Calculated properties

formula, symmetry, system, functional, remark, result
"vacancy-compensated Al-doped Pca2₁ ZrO2, Al on 18.8% of cation sites and vacancies on 4.69% of O sites", -, "stress-free, one quasi-random Zr26Al6O61 cell, single domain, axis 1 the long one and 3 along the polarization as counted from fluorite", r2SCAN+rVV10, the polar phase is strongly distorted; functionals disagree widely, clamped-ion contribution to the piezoelectric constant e33 0.42 C/m2; ion-relaxation contribution to e33 -0.99 C/m2
an isolated pair of neutral Sr and Zr atoms, -, "lowest electronic state found, head-on collision, by centre-of-mass energy", scalar-relativistic Hartree-Fock, not checked against measurements, distance of closest approach at 1 eV 2.578 Å; distance of closest approach at 3 eV 2.229 Å; distance of closest approach at 10 eV 1.842 Å; distance of closest approach at 30 eV 1.518 Å; distance of closest approach at 100 eV 1.191 Å; distance of closest approach at 300 eV 0.914 Å
gas-phase dissociation RuCpCl(CO)2 → RuCpCl(CO) + CO, -, -, PBE0-D3(BJ)//ωB97X-D3(BJ), not checked against measurements, dissociation energy at 0 K 1.70 eV
calcium silicide (CaSi), No. 63, "randomly distributed Si vacancies, 6.2 per 100 lattice sites, or 12% of the Si sites, atoms at rest, averaged over directions", PBEsol + Kubo-Greenwood, "not checked against measurements; the host has few or slow carriers, so it may be off severalfold", ρ_0 238 micro-ohm cm; concentration-normalised residual resistivity of the defects 38 μΩ cm per % of sites